First-principles data

crystal; theory; remark; result
Al(111) on YF3(111) (β-YF3 structure); r2SCAN+rVV10; -; interfacial distance 1.85 Å
I4122 CdAs2(100) on P-3m1 Ge2As2Te5(0001); r2SCAN+rVV10; -; "work of separation 0.36 J/m²; shortest film–substrate distance 2.86 Å; interface dipole Δ -0.02 eV"
F-43m GaSb (110)/P-4m2 CdZnTe2 (100) [zincblende (110)] interface, fit 3; r2SCAN+rVV10 with dielectric-dependent hybrid r2SCAN band edges; this method missed its lab check; "VBO (GaSb − CdZnTe2) 0.87 eV; CBO (GaSb − CdZnTe2) -0.37 eV"
WGe2 on SiGe(110); r2SCAN with HSE06 band edges; -; "electron injection barrier 0.73 eV; hole injection barrier 0.31 eV"
a-HfO2/InP gate stack; DFT-r2SCAN; "a learned potential made the glass; this method failed its lab check"; "volumetric mass density of the gate dielectric 8.912 g/cm^3; insulator ε_∞ 4.128"
P6_3/mmc Zr2InN (0001)/Pm-3m RuAl (110); r2SCAN+rVV10; -; "work of separation 4.88 J/m²; shortest film–substrate distance 2.70 Å; work function difference (Zr2InN minus RuAl) -0.15 eV"
P4/nmm ZrSiSe (001)/Pm-3m YZn (100); r2SCAN+rVV10; -; "work of separation 2.06 J/m²; shortest film–substrate distance 2.91 Å; work function difference (ZrSiSe minus YZn) 1.70 eV"
Cd on AlN(000-1); DFT-r2SCAN; -; interfacial energy per unit area (γ_int) 1.78 J/m²